Relaxed structures from a DFT study of interstitial O near the interface of amorphous Al2O3 on bixbyite In2O3(001)

They can include metastable forms and reference structures, such as a clean host or a free molecule. Learned potentials proposed many of the starting structures, and made any amorphous part.

A periodic cell (Al44In48O139, charge -1, net moment 1 μB), relaxed in r2SCAN:
231
Lattice="10.1571 0 0 0 10.1571 0 0 0 26.5713" pbc="T T T"
O 6.615 4.044 0.07
O 2.006 4.627 0.282
O 3.862 9.412 0.262
In 2.644 7.725 0.918
In 0.09 4.92 1.022
In 0.202 9.794 1.044
In 7.902 2.652 1.095
In 2.702 2.781 1.113
In 5.26 5.372 1.147
In 7.557 7.712 1.146
In 5.255 0.531 1.191
O 9.307 1.197 2.095
O 6.263 9.069 2.128
O 4.192 3.981 2.206
O 1.142 6.395 2.165
O 3.963 6.75 2.296
O 1.704 9.131 2.409
O 3.643 1.306 2.496
O 8.751 4.102 2.464
O 6.724 6.276 2.494
O 9.037 8.626 2.474
O 6.489 1.707 2.59
O 1.379 3.562 2.627
In 7.799 0.095 3.302
In 2.621 5.199 3.269
In 0.459 7.738 3.641
In 5.479 7.711 3.634
In 4.9 2.643 3.719
In 9.974 2.647 3.651
In 2.648 0.136 3.952
In 7.771 5.196 4.017
O 3.988 8.698 4.742
O 1.336 1.684 4.825
O 6.424 3.649 4.81
O 9.083 6.782 4.796
O 6.77 9.163 4.841
O 8.726 1.246 4.858
O 3.639 4.117 4.884
O 1.723 6.323 4.878
O 9.196 4.01 5.242
O 6.302 6.415 5.221
O 1.237 9.092 5.204
O 4.083 1.312 5.253
In 0.141 0.481 6.207
In 2.675 2.691 6.203
In 7.766 2.679 6.207
In 5.204 4.877 6.212
In 0.144 5.567 6.205
In 2.66 7.757 6.197
In 7.738 7.76 6.19
In 5.217 9.946 6.182
O 6.323 1.347 7.171
O 1.26 4.038 7.202
O 4.094 6.425 7.193
O 9.169 9.108 7.17
O 6.792 4.115 7.549
O 8.724 6.354 7.549
O 3.632 9.193 7.535
O 1.709 1.274 7.577
O 9.106 1.721 7.636
O 1.329 6.807 7.646
O 6.402 8.737 7.615
O 4.014 3.649 7.661
In 7.742 0.157 8.392
In 2.679 5.239 8.425
In 4.855 7.789 8.742
In 0.492 2.699 8.754
In 5.571 2.703 8.764
In 9.945 7.784 8.752
In 2.678 0.168 9.096
In 7.76 5.249 9.083
O 6.415 6.837 9.842
O 6.794 1.288 9.934
O 4.013 1.743 9.929
O 9.117 3.673 9.867
O 1.326 8.762 9.886
O 8.721 9.219 9.935
O 1.71 4.133 9.983
O 3.629 6.387 9.965
O 6.364 4.074 10.303
O 9.19 6.441 10.33
O 4.09 9.162 10.313
O 1.252 1.37 10.354
In 5.195 0.547 11.323
In 2.676 2.696 11.345
In 7.791 2.726 11.275
In 0.141 4.894 11.304
In 5.253 5.627 11.285
In 2.682 7.835 11.301
In 7.733 7.803 11.287
In 0.121 10.003 11.306
O 4.132 4.061 12.17
O 6.289 9.154 12.231
O 1.235 6.45 12.343
O 9.188 1.39 12.375
O 6.423 1.839 12.621
O 6.806 6.384 12.621
O 8.759 4.139 12.653
O 4.033 6.9 12.69
O 9.108 8.776 12.652
O 1.693 9.213 12.667
O 3.621 1.338 12.848
O 1.363 3.671 12.761
In 7.683 0.157 13.425
In 2.729 5.299 13.395
In 4.931 2.787 13.842
In 0.43 7.764 13.832
In 9.992 2.762 13.94
In 5.513 7.774 13.945
In 7.892 5.344 14.173
In 2.552 0.114 14.291
O 3.859 4.318 14.823
O 8.941 7.013 14.898
O 6.989 8.989 14.874
O 4.164 9.103 15.001
O 1.073 1.472 15.114
O 6.731 3.618 15.067
O 8.688 1.167 15.191
O 5.805 1.298 15.171
O 2.128 6.35 15.245
O 6.122 6.186 15.282
O 9.373 4.203 15.375
O 1.122 8.97 15.453
Al 7.26 2.047 15.773
Al 8.011 8.115 15.945
Al 4.775 0.217 16.073
Al 10.154 0.23 16.119
O 3.347 1.233 16.303
Al 6.045 4.76 16.271
Al 3.103 4.995 16.297
O 1.644 3.942 16.445
Al 1.73 7.363 16.704
Al 1.919 2.159 16.789
Al 0.083 4.81 16.781
O 9.141 9.106 16.911
O 4.651 4.121 17.154
O 0.183 6.543 17.251
O 7.505 4.894 17.383
O 7.079 7.652 17.357
O 7.316 2.132 17.525
O 5.664 9.988 17.508
O 0.621 1.142 17.57
O 3.039 6.258 17.594
O 1.449 8.585 18.031
O 9.808 3.983 18.398
Al 7.503 6.328 18.399
Al 9.844 8.181 18.357
O 2.425 2.864 18.528
Al 8.036 3.488 18.456
Al 5.885 8.438 18.493
Al 4.154 3.258 18.609
Al 6.518 0.897 18.695
O 4.187 8.234 18.922
O 5.982 6.539 19.231
Al 0.742 0.739 19.323
O 4.999 1.844 19.347
Al 3.79 6.44 19.311
O 8.801 6.998 19.438
Al 2.594 8.792 19.363
Al 1.11 3.609 19.519
O 6.82 9.465 19.583
O 9.698 9.576 19.597
O 6.92 3.984 19.705
O 4.213 4.616 19.715
O 2.463 0.339 19.758
O 7.704 1.524 19.957
O 2.224 7.241 20.105
O 0.299 2.204 20.265
Al 5.922 5.336 20.615
O 1.832 4.744 20.665
Al 8.213 9.931 20.668
Al 3.992 1.037 20.783
Al 6.562 2.616 20.92
O 4.424 6.389 21.189
Al 8.52 6.875 21.253
Al 1.556 6.347 21.45
O 3.124 2.457 21.538
Al 3.659 4.234 21.514
O 5.616 1.259 21.704
O 7.272 5.771 21.706
O 3.862 9.495 21.722
Al 9.41 2.33 21.761
O 5.481 3.961 21.776
O 7.864 8.443 21.813
O 9.102 0.604 22.048
O 10.008 6.213 21.968
O 1.268 9.329 22.038
O 7.855 3.053 22.067
Al 4.037 7.752 22.222
O 0.28 3.495 22.635
O 2.401 7.256 22.762
Al 1.971 2.893 23.017
Al 2.716 10.076 23.019
O 1.426 1.173 23.141
Al 6.921 4.239 23.082
O 2.906 4.492 23.121
Al 0.068 10.071 23.274
Al 9.938 5.039 23.402
Al 6.93 8.293 23.374
Al 5.65 1.146 23.459
O 5.216 7.733 23.546
O 3.997 0.863 23.999
O 0.036 8.455 24.031
O 6.838 10.004 23.999
O 6.137 2.699 24.124
O 8.412 4.692 24.148
O 6.077 5.352 24.174
O 0.879 5.859 24.535
O 7.897 7.337 24.467
Al 1.705 7.629 24.477
O 2.452 9.267 24.552
O 9.485 0.947 24.748
O 1.725 3.123 24.793
Al 4.851 6.393 24.898
Al 2.436 4.848 25.104
Al 7.453 5.734 25.301
O 3.131 6.767 25.346
Al 7.922 0.315 25.352
Al 9.403 7.727 25.445
Al 0.464 2.133 25.521
Al 3.202 0.383 25.625
Al 5.35 3.238 25.597
O 4.231 4.618 25.645
O 6.03 6.749 26.296
O 8.566 9.111 26.338
O 4.25 1.953 26.37
O 0.859 8.033 26.366
O 1.596 1.073 26.505
O 6.941 1.165 26.491
O 9.631 3.14 26.544
O 8.78 6.293 26.555

A periodic cell (Al44In48O139, net moment 2 μB), relaxed in r2SCAN:
231
Lattice="10.1571 0 0 0 10.1571 0 0 0 26.5713" pbc="T T T"
O 6.714 4.109 0.047
O 2.171 4.619 0.231
O 3.887 9.339 0.253
In 0.185 4.914 0.986
In 2.631 7.707 0.954
In 0.216 9.79 1.041
In 2.736 2.74 1.114
In 7.973 2.68 1.128
In 5.244 0.484 1.237
In 5.275 5.373 1.153
In 7.594 7.708 1.188
O 9.324 1.204 2.076
O 1.182 6.384 2.137
O 6.29 9.063 2.137
O 4.244 3.943 2.182
O 3.982 6.73 2.306
O 1.717 9.123 2.408
O 3.658 1.282 2.511
O 8.81 4.126 2.461
O 6.739 6.264 2.494
O 9.07 8.633 2.476
O 6.517 1.698 2.558
O 1.402 3.572 2.573
In 7.826 0.099 3.322
In 2.661 5.183 3.28
In 0.482 7.726 3.649
In 4.933 2.629 3.731
In 10.011 2.661 3.66
In 5.5 7.699 3.658
In 2.663 0.125 3.976
In 7.798 5.193 4.024
O 4.003 8.69 4.74
O 8.757 1.255 4.847
O 1.362 1.69 4.815
O 6.454 3.642 4.8
O 9.102 6.782 4.789
O 6.788 9.159 4.838
O 3.667 4.104 4.87
O 1.739 6.319 4.86
O 9.223 4.01 5.238
O 6.327 6.406 5.22
O 1.252 9.09 5.201
O 4.105 1.306 5.253
In 0.161 0.481 6.216
In 2.698 2.686 6.215
In 7.788 2.68 6.217
In 5.226 4.873 6.22
In 0.162 5.566 6.215
In 2.676 7.752 6.205
In 7.758 7.758 6.201
In 5.235 9.943 6.196
O 6.343 1.347 7.166
O 1.281 4.035 7.196
O 4.11 6.421 7.186
O 9.185 9.107 7.166
O 6.81 4.115 7.544
O 8.739 6.349 7.545
O 3.644 9.193 7.531
O 1.724 1.271 7.57
O 9.125 1.719 7.631
O 1.341 6.806 7.638
O 6.416 8.735 7.613
O 4.034 3.649 7.653
In 7.756 0.158 8.398
In 2.694 5.236 8.431
In 4.866 7.79 8.749
In 0.504 2.7 8.759
In 5.584 2.701 8.77
In 9.957 7.783 8.758
In 2.688 0.167 9.1
In 7.77 5.25 9.088
O 6.425 6.836 9.838
O 6.803 1.289 9.933
O 4.019 1.746 9.925
O 9.124 3.672 9.865
O 1.335 8.763 9.883
O 8.732 9.217 9.933
O 1.717 4.133 9.979
O 3.638 6.39 9.961
O 1.259 1.369 10.349
O 6.37 4.075 10.3
O 9.197 6.441 10.326
O 4.097 9.163 10.311
In 5.198 0.55 11.326
In 2.68 2.696 11.347
In 7.796 2.728 11.279
In 0.146 4.895 11.306
In 5.26 5.627 11.288
In 2.686 7.838 11.302
In 7.737 7.805 11.289
In 0.126 10.006 11.309
O 4.135 4.064 12.17
O 6.292 9.156 12.228
O 1.236 6.454 12.338
O 9.191 1.393 12.375
O 6.423 1.841 12.621
O 6.807 6.387 12.618
O 8.761 4.144 12.653
O 4.034 6.904 12.688
O 9.108 8.779 12.651
O 1.692 9.214 12.667
O 3.62 1.341 12.847
O 1.364 3.673 12.76
In 7.685 0.161 13.426
In 2.729 5.304 13.392
In 4.928 2.792 13.84
In 0.426 7.762 13.83
In 9.99 2.769 13.941
In 5.508 7.786 13.941
In 7.889 5.349 14.172
In 2.545 0.118 14.29
O 3.863 4.336 14.825
O 8.935 7.018 14.9
O 6.98 9 14.875
O 4.155 9.111 15.004
O 1.067 1.474 15.115
O 6.721 3.627 15.062
O 8.68 1.175 15.194
O 5.796 1.308 15.177
O 2.106 6.354 15.241
O 6.121 6.204 15.28
O 9.362 4.205 15.379
O 1.113 8.97 15.457
Al 7.253 2.058 15.773
Al 7.996 8.117 15.944
Al 4.763 0.228 16.074
Al 10.139 0.234 16.118
O 3.339 1.246 16.315
Al 6.022 4.771 16.255
Al 3.087 5.009 16.292
O 1.634 3.951 16.449
Al 1.71 7.383 16.691
Al 1.904 2.164 16.783
Al 0.072 4.821 16.778
O 9.126 9.11 16.913
O 4.634 4.139 17.155
O 0.167 6.555 17.258
O 7.478 4.904 17.38
O 7.061 7.666 17.363
O 7.303 2.144 17.529
O 5.644 10 17.517
O 0.603 1.153 17.568
O 3.022 6.274 17.59
O 1.431 8.595 18.032
Al 8.016 3.509 18.449
O 9.79 3.996 18.4
Al 7.476 6.334 18.394
Al 9.827 8.179 18.352
O 2.405 2.868 18.536
Al 5.868 8.452 18.495
Al 4.133 3.267 18.597
Al 6.507 0.908 18.693
O 4.171 8.242 18.939
O 5.964 6.55 19.244
Al 0.723 0.75 19.315
Al 3.771 6.446 19.297
O 4.99 1.867 19.353
O 8.774 6.989 19.447
Al 2.571 8.798 19.357
Al 1.086 3.614 19.513
O 6.805 9.477 19.589
O 9.686 9.581 19.596
O 6.912 4.009 19.716
O 4.188 4.622 19.714
O 2.442 0.345 19.761
O 7.693 1.536 19.964
O 2.204 7.246 20.111
O 0.279 2.212 20.272
Al 5.891 5.343 20.616
O 1.803 4.739 20.683
Al 8.208 9.94 20.654
Al 3.959 1.045 20.768
Al 6.534 2.624 20.905
O 4.395 6.381 21.198
Al 8.481 6.86 21.251
Al 1.51 6.348 21.442
O 3.095 2.457 21.546
Al 3.621 4.244 21.503
O 5.588 1.26 21.69
Al 9.363 2.341 21.748
O 3.832 9.501 21.716
O 5.444 3.966 21.782
O 7.2 5.8 21.767
O 7.879 8.45 21.808
O 9.964 6.194 21.98
O 9.079 0.614 22.054
O 7.817 3.077 22.065
O 1.245 9.312 22.05
Al 3.995 7.762 22.183
O 0.236 3.473 22.676
O 2.369 7.246 22.76
Al 1.946 2.873 23.006
Al 2.699 10.058 23.028
Al 6.839 4.232 23.087
O 2.887 4.482 23.125
O 1.417 1.151 23.174
Al 0.043 10.069 23.268
Al 5.632 1.14 23.43
Al 9.879 5.025 23.417
Al 6.965 8.331 23.351
O 5.227 7.813 23.496
O 4 0.827 24.014
O 10.151 8.452 24.04
O 6.842 10.025 24
O 6.144 2.688 24.099
O 8.314 4.717 24.148
O 5.904 5.33 24.269
O 0.863 5.822 24.538
O 7.82 7.319 24.494
Al 1.673 7.592 24.479
O 2.467 9.21 24.553
O 9.479 0.958 24.76
O 1.758 3.097 24.789
Al 4.905 6.677 24.876
Al 2.486 4.816 25
O 3.176 6.68 25.288
Al 7.902 0.375 25.351
Al 7.407 5.682 25.39
Al 9.348 7.744 25.45
Al 0.499 2.112 25.504
Al 3.215 0.327 25.628
O 4.317 4.399 25.64
Al 5.542 2.999 25.711
O 6.004 6.792 26.327
O 8.523 9.156 26.348
O 6.877 1.352 26.392
O 4.271 1.859 26.412
O 0.853 8.006 26.352
O 1.616 1.041 26.499
O 9.696 3.161 26.53
O 8.777 6.302 26.565

A periodic cell (Al44In48O139, charge -2), relaxed in r2SCAN:
231
Lattice="10.1571 0 0 0 10.1571 0 0 0 26.5713" pbc="T T T"
O 6.654 4.051 0.048
O 3.869 9.408 0.229
O 2.077 4.766 0.377
In 2.638 7.722 0.897
In 7.959 2.633 1.018
In 2.687 2.79 1.034
In 0.093 4.9 0.971
In 0.211 9.815 1.006
In 5.258 5.365 1.123
In 7.567 7.713 1.135
In 5.242 0.536 1.175
O 9.31 1.191 2.083
O 6.252 9.064 2.12
O 4.193 3.975 2.19
O 1.09 6.391 2.18
O 3.954 6.751 2.282
O 8.758 4.086 2.43
O 1.698 9.132 2.4
O 3.635 1.307 2.477
O 6.723 6.271 2.481
O 9.027 8.638 2.473
O 6.494 1.71 2.574
O 1.387 3.525 2.596
In 2.6 5.19 3.216
In 7.785 0.1 3.28
In 9.973 2.637 3.621
In 0.445 7.747 3.628
In 5.472 7.706 3.612
In 4.897 2.64 3.687
In 2.645 0.138 3.928
In 7.773 5.183 3.985
O 3.985 8.694 4.735
O 8.722 1.24 4.848
O 1.329 1.68 4.82
O 6.42 3.645 4.798
O 9.075 6.775 4.791
O 6.766 9.162 4.836
O 3.63 4.114 4.867
O 1.724 6.313 4.87
O 4.081 1.31 5.242
O 9.195 4.004 5.222
O 6.295 6.41 5.207
O 1.234 9.088 5.199
In 0.135 0.477 6.193
In 2.671 2.689 6.183
In 7.761 2.673 6.188
In 5.195 4.87 6.189
In 0.144 5.563 6.184
In 2.657 7.747 6.179
In 7.73 7.752 6.175
In 5.212 9.941 6.167
O 6.319 1.34 7.165
O 1.253 4.034 7.197
O 4.092 6.416 7.189
O 9.165 9.102 7.166
O 6.786 4.108 7.541
O 8.721 6.348 7.545
O 3.627 9.185 7.531
O 1.706 1.27 7.572
O 9.1 1.717 7.629
O 1.326 6.803 7.641
O 6.398 8.73 7.611
O 4.008 3.643 7.654
In 7.738 0.15 8.384
In 2.674 5.233 8.418
In 0.488 2.692 8.746
In 4.85 7.782 8.735
In 9.94 7.776 8.745
In 5.567 2.696 8.754
In 2.674 0.16 9.089
In 7.755 5.241 9.075
O 6.41 6.831 9.843
O 6.79 1.282 9.931
O 4.01 1.737 9.928
O 9.113 3.663 9.866
O 1.321 8.753 9.888
O 8.717 9.211 9.933
O 1.705 4.127 9.981
O 3.623 6.382 9.964
O 6.359 4.068 10.3
O 9.185 6.431 10.328
O 4.086 9.156 10.313
O 1.247 1.361 10.351
In 5.191 0.54 11.325
In 2.669 2.688 11.345
In 7.786 2.717 11.276
In 0.135 4.884 11.306
In 5.247 5.62 11.285
In 2.679 7.829 11.306
In 7.731 7.795 11.289
In 0.119 9.992 11.309
O 4.124 4.056 12.171
O 6.288 9.148 12.235
O 1.229 6.443 12.347
O 9.184 1.38 12.378
O 6.415 1.833 12.62
O 6.8 6.376 12.624
O 8.752 4.129 12.655
O 4.029 6.891 12.695
O 9.108 8.764 12.653
O 1.692 9.208 12.676
O 1.351 3.656 12.76
O 3.609 1.33 12.85
In 7.683 0.145 13.436
In 2.717 5.291 13.403
In 4.918 2.778 13.848
In 0.435 7.758 13.85
In 9.99 2.745 13.957
In 5.51 7.762 13.957
In 7.889 5.334 14.178
In 2.541 0.112 14.314
O 3.821 4.286 14.825
O 8.938 7.005 14.897
O 6.992 8.97 14.881
O 4.163 9.098 14.998
O 6.714 3.614 15.058
O 8.681 1.163 15.194
O 5.798 1.28 15.16
O 1.062 1.464 15.153
O 6.118 6.17 15.293
O 2.118 6.344 15.252
O 9.363 4.189 15.375
O 1.118 8.969 15.467
Al 7.248 2.044 15.759
Al 8.02 8.104 15.959
Al 4.772 0.205 16.081
Al 0.009 0.226 16.172
O 3.346 1.226 16.309
Al 6.069 4.75 16.299
Al 3.086 4.972 16.308
O 1.624 3.922 16.463
Al 1.714 7.326 16.739
Al 1.918 2.139 16.844
Al 0.052 4.776 16.807
O 9.14 9.101 16.926
O 4.652 4.125 17.156
O 0.16 6.512 17.256
O 7.53 4.863 17.394
O 7.105 7.634 17.376
O 7.273 2.136 17.499
O 5.67 9.969 17.507
O 0.636 1.117 17.639
O 3.019 6.23 17.607
O 1.434 8.557 18.054
O 9.797 3.946 18.427
Al 7.524 6.294 18.416
Al 9.83 8.189 18.388
O 2.435 2.883 18.546
Al 8.026 3.415 18.519
Al 5.899 8.42 18.516
Al 4.162 3.276 18.621
Al 6.499 0.909 18.682
O 4.186 8.215 18.895
O 6.004 6.55 19.231
O 5.001 1.862 19.346
Al 3.776 6.444 19.331
Al 2.606 8.79 19.375
Al 0.781 0.703 19.452
Al 1.108 3.596 19.54
O 8.811 6.99 19.457
O 6.809 9.504 19.599
O 9.671 9.58 19.611
O 2.555 0.356 19.658
O 6.892 4.031 19.703
O 4.196 4.624 19.741
O 7.714 1.61 19.881
O 2.216 7.228 20.096
O 0.319 2.207 20.323
Al 5.902 5.376 20.639
O 1.831 4.723 20.693
Al 8.207 9.954 20.68
Al 4.003 1.004 20.779
Al 6.562 2.653 20.91
O 4.452 6.461 21.163
Al 8.528 6.88 21.273
Al 3.635 4.173 21.528
Al 1.56 6.346 21.453
O 3.091 2.379 21.608
O 5.649 1.273 21.682
O 7.261 5.794 21.727
O 3.881 9.509 21.713
Al 9.422 2.367 21.808
O 5.468 3.971 21.779
O 7.873 8.456 21.811
O 1.268 9.687 21.919
O 7.872 3.118 22.031
O 10.011 6.195 21.979
O 9.013 0.667 22.067
Al 4.023 7.784 22.238
O 0.314 3.485 22.723
O 2.426 7.196 22.752
Al 2.625 0.004 22.953
Al 6.93 4.259 23.08
O 2.954 4.481 23.137
Al 2.019 2.912 23.165
Al 0.081 10.087 23.189
Al 5.638 1.155 23.441
Al 9.958 5.05 23.437
Al 6.928 8.292 23.365
O 5.225 7.724 23.547
O 1.369 1.271 23.62
O 3.973 0.931 23.958
O 0.068 8.478 23.999
O 6.787 9.989 23.999
O 6.155 2.704 24.107
O 8.42 4.699 24.15
O 6.084 5.352 24.182
O 7.917 7.337 24.444
Al 1.727 7.65 24.401
O 2.554 9.224 24.461
O 0.873 5.904 24.566
O 9.394 0.923 24.753
O 1.794 3.261 24.929
Al 4.872 6.419 24.889
Al 2.465 4.936 25.183
Al 7.884 0.283 25.345
Al 7.465 5.739 25.302
O 3.143 6.775 25.335
Al 0.538 2.047 25.351
Al 9.434 7.737 25.413
Al 3.204 0.354 25.561
Al 5.372 3.25 25.582
O 4.266 4.647 25.686
O 6.05 6.763 26.292
O 8.553 9.087 26.332
O 4.271 1.971 26.355
O 0.87 8.077 26.359
O 1.631 1.045 26.469
O 6.925 1.148 26.492
O 9.723 3.082 26.488
O 8.799 6.294 26.541

A periodic cell (Al44In48O139), relaxed in HSE06:
231
Lattice="10.1571 0 0 0 10.1571 0 0 0 26.5713" pbc="T T T"
O 1.58 1.104 0.008
O 9.58 3.182 0.01
O 6.519 3.978 0.191
O 1.947 4.509 0.196
O 3.869 9.442 0.351
In 2.663 7.737 0.932
In 0.1 4.934 1.041
In 0.215 9.81 1.095
In 7.882 2.663 1.156
In 2.719 2.808 1.198
In 5.32 5.398 1.214
In 7.608 7.721 1.156
In 5.276 0.541 1.263
O 9.311 1.215 2.123
O 1.188 6.409 2.137
O 6.313 9.07 2.138
O 4.193 4.021 2.243
O 3.995 6.767 2.307
O 1.716 9.132 2.421
O 3.654 1.329 2.545
O 8.763 4.123 2.49
O 6.77 6.308 2.517
O 9.071 8.638 2.483
O 6.493 1.702 2.645
O 1.382 3.614 2.659
In 7.823 0.103 3.336
In 2.648 5.226 3.307
In 0.483 7.735 3.649
In 9.988 2.668 3.679
In 5.511 7.735 3.654
In 4.908 2.664 3.76
In 2.661 0.142 3.982
In 7.789 5.209 4.048
O 4.006 8.708 4.75
O 1.35 1.693 4.836
O 6.438 3.668 4.826
O 9.105 6.791 4.806
O 8.748 1.262 4.873
O 3.654 4.127 4.912
O 1.73 6.342 4.878
O 6.786 9.171 4.855
O 6.318 6.425 5.231
O 1.254 9.101 5.207
O 4.093 1.32 5.277
O 9.206 4.022 5.261
In 0.154 0.488 6.218
In 2.686 2.696 6.224
In 7.777 2.687 6.222
In 5.218 4.891 6.232
In 0.156 5.575 6.219
In 2.672 7.768 6.208
In 7.751 7.767 6.203
In 5.228 9.954 6.198
O 6.339 1.353 7.173
O 1.271 4.044 7.211
O 4.097 6.431 7.198
O 9.179 9.114 7.171
O 3.642 9.197 7.539
O 1.714 1.28 7.585
O 9.118 1.723 7.641
O 6.798 4.119 7.557
O 8.732 6.359 7.554
O 1.335 6.809 7.641
O 6.408 8.746 7.619
O 4.025 3.661 7.673
In 7.753 0.163 8.388
In 2.683 5.241 8.429
In 4.86 7.792 8.742
In 9.949 7.784 8.749
In 0.497 2.703 8.76
In 5.576 2.704 8.763
In 2.679 0.166 9.098
In 7.768 5.249 9.086
O 6.412 6.827 9.833
O 6.796 1.292 9.923
O 4.018 1.737 9.928
O 9.122 3.676 9.872
O 1.325 8.761 9.876
O 8.722 9.214 9.924
O 1.71 4.136 9.987
O 3.633 6.386 9.963
O 6.367 4.073 10.299
O 9.195 6.441 10.328
O 4.083 9.155 10.307
O 1.254 1.371 10.354
In 5.202 0.537 11.3
In 2.681 2.696 11.337
In 7.786 2.726 11.263
In 0.148 4.898 11.304
In 5.253 5.618 11.276
In 2.676 7.823 11.289
In 7.723 7.8 11.267
In 0.114 10.002 11.283
O 4.135 4.054 12.18
O 6.288 9.15 12.216
O 9.173 1.38 12.365
O 1.234 6.439 12.373
O 6.424 1.821 12.602
O 8.762 4.135 12.642
O 6.803 6.378 12.601
O 9.086 8.782 12.626
O 1.675 9.199 12.63
O 4.027 6.892 12.68
O 3.625 1.325 12.835
O 1.378 3.67 12.763
In 7.672 0.148 13.42
In 2.756 5.287 13.404
In 4.939 2.746 13.823
In 0.371 7.771 13.792
In 9.985 2.74 13.885
In 5.511 7.764 13.919
In 2.556 0.067 14.239
In 7.876 5.326 14.159
O 3.943 4.321 14.84
O 8.913 6.989 14.896
O 6.974 8.973 14.854
O 1.07 1.442 15.043
O 6.737 3.59 15.047
O 4.168 9.102 14.988
O 8.699 1.12 15.208
O 5.84 1.282 15.164
O 6.112 6.173 15.247
O 9.377 4.154 15.344
O 2.182 6.279 15.263
O 1.101 8.952 15.386
Al 7.289 2.033 15.777
Al 7.956 8.083 15.943
Al 0.001 0.156 16.121
Al 4.783 0.222 16.05
O 3.37 1.263 16.224
Al 5.948 4.718 16.189
Al 3.122 4.956 16.308
O 1.668 3.897 16.455
Al 1.897 2.115 16.591
Al 0.095 4.774 16.715
Al 1.783 7.289 16.692
O 9.13 9.03 16.918
O 4.609 4.061 17.175
O 0.209 6.482 17.2
O 7.396 4.905 17.331
O 6.968 7.672 17.348
O 0.719 1.1 17.516
O 7.36 2.129 17.539
O 5.618 10.048 17.537
O 3.031 6.199 17.621
O 1.443 8.503 17.95
O 9.772 4.033 18.337
Al 9.864 7.988 18.258
Al 8.001 3.567 18.388
Al 7.359 6.319 18.365
Al 5.791 8.48 18.494
O 2.341 2.79 18.633
Al 6.555 0.915 18.704
Al 4.114 3.24 18.651
O 4.104 8.241 18.943
Al 1.29 1.159 19.229
Al 3.753 6.472 19.334
O 5.885 6.539 19.253
O 5.12 1.948 19.435
O 8.725 6.873 19.364
Al 2.45 8.847 19.369
Al 1.028 3.764 19.494
O 2.874 0.416 19.613
O 6.797 9.466 19.575
O 6.951 4.002 19.705
O 4.174 4.61 19.732
O 9.622 9.208 19.712
O 7.739 1.475 20.027
O 2.178 7.272 20.135
O 0.748 9.751 20.062
O 0.311 2.313 20.206
Al 5.886 5.327 20.624
O 1.809 4.79 20.665
Al 8.14 9.897 20.725
Al 4.076 1.033 20.818
Al 6.523 2.619 20.89
O 4.36 6.362 21.235
Al 8.485 6.846 21.2
Al 3.633 4.247 21.519
Al 1.552 6.372 21.49
Al 9.331 2.309 21.62
O 3.14 2.437 21.556
O 7.241 5.76 21.704
O 5.642 1.221 21.76
O 5.455 3.951 21.781
O 7.805 8.414 21.801
O 3.751 9.51 21.806
O 9.984 6.21 21.942
O 9.137 0.571 22.035
O 7.808 3.032 22.067
Al 4.003 7.75 22.25
O 0.223 3.417 22.59
O 2.36 7.343 22.781
O 1.473 0.963 22.948
Al 1.905 2.823 22.929
Al 6.923 4.253 23.083
O 2.807 4.476 23.087
Al 2.928 0.024 23.202
Al 10.152 0.07 23.398
Al 9.951 5.008 23.36
Al 6.915 8.313 23.376
Al 5.739 1.199 23.513
O 5.209 7.761 23.552
O 0.113 8.566 23.949
O 6.894 10.03 24.019
O 4.108 0.931 24.131
O 8.426 4.727 24.126
O 6.176 2.748 24.179
O 6.115 5.402 24.172
O 7.953 7.412 24.443
O 0.891 5.854 24.49
Al 1.758 7.668 24.512
O 2.511 9.326 24.631
O 1.7 3.009 24.701
O 9.486 1.025 24.797
Al 4.849 6.361 24.932
Al 2.41 4.78 25.035
Al 7.502 5.833 25.24
Al 7.928 0.337 25.409
O 3.151 6.799 25.383
Al 9.46 7.788 25.404
Al 0.462 2.192 25.622
Al 5.324 3.239 25.642
O 4.205 4.611 25.551
Al 3.221 0.442 25.759
O 6.065 6.731 26.302
O 0.896 8.05 26.311
O 8.627 9.142 26.343
O 4.232 1.97 26.448
O 6.938 1.159 26.541
O 8.81 6.34 26.526
